At the LAK with a full core hole on r2SCAN geometries level, an O atom (neighbours Zn at 1.79 Å (which has 3 O), In at 2.06 Å (5 O), In at 2.06 Å (5 O); 3.19 Å from the defect) at an O vacancy (charge +2; the missing O was bonded to 2 In, 1 Ga and 1 Zn; nearest metals In at 2.1 Å, In at 2.3 Å, Ga at 2.4 Å, Zn at 2.9 Å and Ga at 3.3 Å) in amorphous In-Ga-Zn oxide (In:Ga:Zn = 3:1:2) (1 eV broadening, energy scale calibrated to ZnO's measured peak) (remark: not checked against measurements; a learned potential made the glass; includes a lasting rearrangement of the glass) shows a peak cross-section of the O K-edge absorption (1st of 2 peaks) of 0.98 Mb and a peak cross-section of the O K-edge absorption (2nd of 2 peaks) of 0.66 Mb.

At the harmonic transition-state theory on r2SCAN+rVV10//rev-vdW-DF2 level, the elementary step Ti(C2H5)I3* + * → Ti(C2H4)I3* + H* on Al3Ti(110) with Al termination (remark: the same calculation in rev-vdW-DF2 missed its lab check on barriers; may include the slab's own magnetism; further bonds break past the saddle) shows a log10 of the forward rate constant in s⁻¹ (200 °C) of 4.9, a log10 of the forward rate constant in s⁻¹ (300 °C) of 6.4, a log10 of the forward rate constant in s⁻¹ (400 °C) of 7.4 and a log10 of the backward rate constant in s⁻¹ (300 °C, per site at unit coverages) of 9.2.

At the r2SCAN-D4/SMD//B3LYP-D4 level, HF2⁻-mediated Ge–Sn bond scission in the GeSn model cluster Ge(OH)3-SnH3 in water (3 further explicit waters, etchant at 1 mol/L, associative path) (remark: this method missed its lab check) shows a Gibbs energy of the third intermediate relative to the separated reactants (with the bond broken and a new group on the center, 25 °C) of 64.9 kJ/mol, a Gibbs energy of the fourth transition state relative to the separated reactants (2 H transfers, 25 °C) of 73.5 kJ/mol and a Gibbs energy of the product complex relative to the separated reactants (25 °C) of -2.3 kJ/mol.

According to HSE06, Sn_Se in free-standing monolayer 2H-WSe2 (remark: such sites, shapes and spins missed their lab check) has a net spin moment (charge +1) of 1 μB, a distance from the Sn atom to its nearest neighbour, W (charge +1) of 3.03 Å, a Bader charge of the Sn atom (charge +1) of 0.55 e, a net spin moment (charge 0) of 2 μB, a distance from the Sn atom to its nearest neighbour, W (charge 0) of 2.97 Å and a Bader charge of the Sn atom (charge 0) of 0.41 e.

According to r2SCAN, a Zn atom (bonded to 4 O; 3.50 Å from the defect) at an O vacancy (charge +2; the missing O was bonded to 3 Ga and 1 Zn; nearest metals Ga at 2.1 Å, Zn at 2.3 Å, Ga at 2.4 Å, Ga at 2.4 Å and Ga at 3.1 Å) in low-density non-crystalline InGaZnO4 (mass density 5.53 g/cm³) (remark: not checked against measurements; a learned potential made the glass; without the cell's charged background, about 0.2 eV higher per unit of positive charge; with the core hole its sign may differ) has an initial-state Zn 1s binding-energy shift (relative to its element's mean in the defect-free film) of 0.44 eV and an initial-state Zn 1s binding-energy shift (relative to the same atom without the defect) of 0.26 eV.

At the optB88-vdW//r2SCAN+rVV10 level, an inhibitor layer of methanethiol (bound by MeSH → CH3S* + ½ H2) on bare Mo(110) slab (1.54 nm² cell) (remark: r2SCAN+rVV10 missed its lab check on layers' densities and losses; its electronic state is in doubt) shows a reaction energy per added molecule (from 0 to 0.7 per nm²) of -2.50 eV, a reaction energy per added molecule (from 0.7 to 1.3 per nm²) of -2.46 eV, a reaction energy per added molecule (from 1.3 to 2.6 per nm²) of -2.42 eV, a reaction energy per added molecule (from 2.6 to 3.3 per nm²) of -2.45 eV, a reaction energy per added molecule (from 3.3 to 4.6 per nm²) of -2.30 eV and a reaction energy per added molecule (from 4.6 to 5.2 per nm²) of -2.02 eV.

According to r2SCAN, wz-AlN with a cation-site Fe concentration of 16.7% (stress-free, one quasi-random Al40Fe8N48 cell, single domain) (remark: not checked against measurements; an electronic state is unsure) has a piezoelectric constant e33 of 1.34 C/m², a piezoelectric constant e31 of -0.53 C/m², a piezoelectric constant e15 of -0.24 C/m² and a piezoelectric constant e31,f of a clamped film of -0.96 C/m².

According to RPBE + Boltzmann transport with electron-phonon scattering, CrB-type ScSi (space group Cmcm) (axes c < a < b) (remark: the same calculation in r2SCAN missed its lab check on Hall coefficients for a constant mean free path; so anisotropic that a polycrystal's value can lie far from the mean) has an ordinary weak-field Hall coefficient at 295 K (negative if electron-like) (field along a) of 0.454 ×10⁻¹⁰ m³/C, an ordinary weak-field Hall coefficient at 295 K (negative if electron-like) (field along b) of 2.29 ×10⁻¹⁰ m³/C, an ordinary weak-field Hall coefficient at 295 K (negative if electron-like) (field along c) of 9.65 ×10⁻¹⁰ m³/C, an ordinary weak-field Hall coefficient at 295 K (negative if electron-like) (averaged over directions) of 4.13 ×10⁻¹⁰ m³/C and a phonon-limited Hall mobility at 295 K (from the means over directions) of 22 cm²/(V s).